Li2UCl5 (Pmmn)
functional: r²SCAN+U
magnitude of the spin contribution to the uranium magnetic moment in the presence of SOC: 2.62 Bohr magnetons

FrMo3O8 (P-3m1)
functional: r²SCAN+U shifted to the HSE06 gap
long-wavelength index of refraction: 2.03
high-frequency dielectric constant: 4.13
RI at 589 nm: 2.24
birefringence Δn at long wavelengths: 0.045
birefringence (λ = 589 nm): 0.157
direct absorption edge (α = 1 μm⁻¹): 2.41 eV

RaGdAgTe3 (Cmcm)
functional: r²SCAN+rVV10
calculated minimum direct band gap: 1.40 eV
calculated band gap in the presence of spin-orbit coupling: 0.85 eV

PrCrTeO6 (P-31c)
functional: r²SCAN+U
mean Pr Bader volume: 17.9 Å³
mean Cr Bader volume: 7.7 Å³
mean Te Bader volume: 8.4 Å³
mean O Bader volume: 14.2 Å³

CeBePuN3 (P2_1/m)
functional: r²SCAN
cerium 5d density of states at the Fermi energy per eV per cerium atom: 0.12
cerium 4f density of states at the Fermi energy per eV per cerium atom: 3.10
plutonium 6d density of states at the Fermi energy per eV per plutonium atom: 0.15
plutonium 5f density of states at the Fermi energy per eV per plutonium atom: 1.07
nitrogen 2p density of states at the Fermi energy per eV per nitrogen atom: 0.047

Na2LiOCl (P4/mmm)
functional: r²SCAN
distance to the convex hull: 53 meV per atom
atomisation energy per atom: 3.36 eV atom⁻¹
density ρ: 2.23 g/cm³

Hf3AuC (Pm-3m)
functional: r²SCAN
electronic DOS at the Fermi energy: 0.34 per eV per atom

Mo2Co (I4/mcm)
functional: r²SCAN
L* (CIELAB colour): 82
a*: 0.00
b* value: 1
C*ab: 1

C10H20N2O3 (P1)
functional: r²SCAN+rVV10
calculated minimum direct band gap: 5.39 eV

Cs2CeAs2O6 (C2/m)
functional: r²SCAN + spin-orbit coupling
SOC-corrected r2SCAN band gap: 1.25 eV

Bi2Se2S (R-3m)
functional: r²SCAN+rVV10
Bi 6s orbital occupancy per atom: 2.0
bismuth 6s band centre (filled states only, valence band top at zero): -10.43 eV
Bi 6p orbital occupancy per atom: 2.3
Se 4p orbital occupancy per atom: 4.4
selenium 4p band centre (filled states only, valence band top at zero): -2.41 eV
S 3p orbital occupancy per atom: 4.7

Rb4Nb2OS10 (Pca21)
functional: r²SCAN+rVV10
mean atomic volume: 26.4 Å³ per atom